When Mg on Hf's site next to W on Hf's site in HfZrO4 (space group Pc) (polar orthorhombic phase, Hf and Zr in alternate (001) planes, charge +1, spin 1/2, about C1 symmetry, nucleus: Hf with 7 O at 2.02 to 2.28 Å, 2.28 Å from the atom with the most spin) is calculated with r2SCAN on HSE06 geometries, the Voronoi spin population of the atom is -0.012 electrons.
We ran r2SCAN meta-GGA on a nitrogen–hydrogen defect pair (N_P–Hᵢ) in zincblende GaP (space group F4̄3m, #216) (trigonal C_3v center, charge q = 0) and found that its N–H bond length at the defect (64-site supercell, single k-point) is 1.048 Å and its total spin magnetic moment is 1 Bohr magnetons.
We ran LC-ωPBE-D3(BJ)/SMD//B3LYP-D4 on the aqueous oxidation of the In-P bond of In(OH)2(H2O)-PH2 (a cluster model of InP) by H2O2 (1 further explicit water, etchant at 1 mol/L, an alternative to the lowest path found, multistep oxidation) (remark: this method missed its lab check; the metal has fewer neighbors than in many solids, so may react far more easily than its film; the metal may hold too few waters; ωB97M-V's barriers on metals are below measured ones) and found that its free energy of activation ΔG_act (25 °C, max. rise from reactants or any prior minimum) is 150.0 kJ mol⁻¹.
When a shorted capacitor of polar (Pca21) Hf0.5Zr0.5O2 (001) between Mo(110) electrodes (8 cation planes thick, ordered alloy, bcc Mo strained to fit the film, abrupt single-domain model, polarization counted from cubic fluorite, with Ta in place of all the outermost cations and 1/2 O added for each outermost cation at its top interface, polarized toward the top interface) is calculated with TASK on r2SCAN+rVV10 geometries (remark: not checked against measurements), the out-of-plane electric field Ez inside the film (negative if antiparallel to P) is -1.2 MV/cm.
We ran RPBE at r2SCAN's lattice on a scandium–nitrogen defect pair (Sc_Ga–Nᵢ) in wurtzite GaN (space group P6₃mc, #186) (charge -1, C1 symmetry, local vibrational mode: the 2nd highest of 5) (remark: the structure may be metastable in r2SCAN) and found that its harmonic wavenumber is 800 1/cm.
When an ordered monolayer of the aminosilane C22H49NSi (O-H* + R-SiMe2(NMe2) → O-SiMe2R* + HNMe2, R = octadecyl) on hydroxylated wurtzite ZnO(0001), with 5.6 bridging OH per nm² is calculated with BEEF-vdW on rev-vdW-DF2 geometries (remark: not checked against measurements; the polar slab has an unscreened field; a small difference, which magnifies errors), the ΔE per added molecule (2.22 → 2.77 molecules/nm², ΔE < 0 favorable) is -1.7 eV.
When F on O's site next to F on O's site in ZrSiO4 (space group I41/amd) (charge +1, spin 1/2, about C2 symmetry, nucleus: Si with 4 O at 1.61 to 1.63 Å, 3.6 Å from the atom with the most spin, mean of 2 alike) is calculated with HSE06 hybrid DFT (remark: this charge is never the stable one; the isotropic part lacks core polarization), the ²⁹Si A-tensor principal component of least magnitude is 0.51 MHz, the intermediate-magnitude principal value of the ²⁹Si hyperfine tensor is -0.85 MHz and the ²⁹Si HF tensor principal value Aii (largest in magnitude) is 1.31 MHz.
We ran r2SCAN+rVV10 on NaCl-type GaN with 8.33% Ca and 8.33% Sn substitution on the cation sublattice (σ = 0, single SQS configuration, Ga₄₀Ca₄Sn₄N₄₈) (remark: not checked against measurements) and found that its lattice constant a is 4.314 Å.
We ran LAK on r2SCAN geometries on an O atom (bonded to 1 In, 1 Ga and 1 Zn; to 2 In and 1 Ga without the defect; 3.60 Å from the defect) at an O vacancy (charge 0; the missing O was bonded to 2 In, 1 Ga and 1 Zn; nearest metals In at 1.8 Å, Zn at 1.9 Å, In at 2.3 Å, Zn at 3.2 Å and Ga at 3.2 Å) in amorphous InGaZnO_x (In/Ga/Zn molar ratio 1/3/2) (remark: such values missed their lab check; a learned potential made the glass; includes a lasting rearrangement of the glass) and found that its ¹⁷O quadrupole coupling C_Q (eQV_zz/h) is 3.40 MHz.
When anatase TiO2 with 3 B for Ti and 1 interstitial B in 16 formula units (lowest arrangement found, stress-free, space group P1) is calculated with r2SCAN+rVV10 (remark: not checked against measurements), the lattice constant along the shortest axis is 3.801 Å, the middle lattice parameter is 3.817 Å, the longest lattice parameter is 9.288 Å, the V/Z is 33.66 Å³ and the maximum displacement d_max from ideal sites is 1.11 Å.
When the reaction NHN* → N2* + H* on Rh(100) is calculated with harmonic transition-state theory on r2SCAN+rVV10//rev-vdW-DF2 (remark: the same calculation in rev-vdW-DF2 missed its lab check on barriers), the log10 kf(200 °C) in s⁻¹ is 6.0, the log10 kf(300 °C) in s⁻¹ is 7.3, the log10 kf(400 °C) in s⁻¹ is 8.3 and the base-10 logarithm of the per-site reverse rate constant in s⁻¹ at 300 °C and unit coverages is 2.1.
We ran r2SCAN ΔSCF on r2SCAN+rVV10 geometries on an N atom (in C6H18N3Zr; bonded to 2 C and Zr, and to Ge of the surface) of the adsorbed product of the step Zr(NMe2)4 → Zr(NMe2)3* + NMe2* on bare Ge(100) slab with p(2×2) dimer buckling (θ = 0.78 nm⁻²) (remark: not checked against measurements; the product may have lower forms) and found that its N 1s XPS chemical shift referenced to nitrogen bonded to 2 C and Zr in gaseous tetrakis(dimethylamido)zirconium(IV) is 1.12 eV, its initial-state term of the N 1s BE shift against N bonded to 2 C and Zr in tetrakis(dimethylamido)zirconium(IV) vapour is 2.93 eV and its ΔEFS(N 1s) relative to N bonded to 2 C and Zr in gaseous Zr(NMe2)4 is -1.81 eV.